{"compound": "Ba₂Ge₂Se₅", "space_group": "Pnma, no. 62", "method": "r2SCAN+rVV10", "electron effective mass [mₑ]": 0.67}
{"compound": "K2MgB4N4H20", "space_group": "I41/a", "method": "r²SCAN", "electron effective mass [mₑ]": 1.10}
{"compound": "Mn₂Cs₃Cl₂F₅", "space_group": "I4/mmm, no. 139", "method": "r2SCAN+U", "electron effective mass [mₑ]": 0.48}
{"compound": "SnLiNaBr₄", "space_group": "Imma, no. 74", "method": "r2SCAN+rVV10", "electron effective mass [mₑ]": 0.57}
{"compound": "C₅H₆NO₃P", "space_group": "Pna2₁, no. 33", "method": "r2SCAN+rVV10", "electron effective mass [mₑ]": 3.50}
{"compound": "La₁₀Se₁₉", "space_group": "P4₂/n, no. 86", "method": "r2SCAN+rVV10", "electron effective mass [mₑ]": 0.44}
{"compound": "Rb2FePu3O12", "space_group": "C2/m", "method": "r²SCAN", "electron effective mass [mₑ]": 6.30}
{"compound": "Rb₂CsSb₂Cl₉", "space_group": "P3̄m1, no. 164", "method": "r2SCAN+rVV10", "electron effective mass [mₑ]": 0.78}
{"compound": "C₁₈H₁₀Cl₂", "space_group": "P1̄, no. 2", "method": "r2SCAN+rVV10", "electron effective mass [mₑ]": 9.20}
{"compound": "Be₂SrNa₂F₈", "space_group": "R3̄m, no. 166", "method": "r²SCAN", "electron effective mass [mₑ]": 0.57}
{"compound": "YSm₂Rb₃Te₆", "space_group": "C2/m, no. 12", "method": "r2SCAN+rVV10", "electron effective mass [mₑ]": 0.50}
{"compound": "PuNpLi₂S₄", "space_group": "P2/m, no. 10", "method": "r²SCAN", "electron effective mass [mₑ]": 8.90}
{"compound": "RbAg2SbS4", "space_group": "I-42m", "method": "r2SCAN+rVV10", "electron effective mass [mₑ]": 0.27}
{"compound": "ReBa₂NaN₄", "space_group": "P2₁/m, no. 11", "method": "r²SCAN", "electron effective mass [mₑ]": 0.86}
{"compound": "SmYS2Cl2", "space_group": "Pmm2", "method": "r2SCAN+rVV10", "electron effective mass [mₑ]": 0.96}
{"compound": "Mg2SnSiP4", "space_group": "I-4", "method": "r²SCAN", "electron effective mass [mₑ]": 0.58}
{"compound": "Cu₂CaSiS₄", "space_group": "I4̄2m, no. 121", "method": "r²SCAN", "electron effective mass [mₑ]": 0.96}
{"compound": "C₁₃H₁₀Cl₂N₂PtS", "space_group": "P1̄, no. 2", "method": "r2SCAN+rVV10", "electron effective mass [mₑ]": 31.00}
{"compound": "InNaRb₂Cl₆", "space_group": "Fm3̄m, no. 225", "method": "r2SCAN+rVV10", "electron effective mass [mₑ]": 0.47}
{"compound": "C₁₀H₁₈N₂S₂", "space_group": "C2/c, no. 15", "method": "r2SCAN+rVV10", "electron effective mass [mₑ]": 2.60}
{"compound": "WLi₃O₄", "space_group": "P1̄, no. 2", "method": "r2SCAN+U", "electron effective mass [mₑ]": 3.00}
{"compound": "ordered Mg₀.₅Zn₀.₅Te₀.₅Se₀.₅", "space_group": "R3m, no. 160", "method": "r2SCAN+rVV10", "electron effective mass [mₑ]": 0.17}
{"compound": "LuCsTe₂", "space_group": "P6₃/mmc, no. 194", "method": "r2SCAN+rVV10", "electron effective mass [mₑ]": 0.44}
{"compound": "ordered Sr₀.₅Ca₀.₅MgF₄", "space_group": "I4̄, no. 82", "method": "r²SCAN", "electron effective mass [mₑ]": 0.55}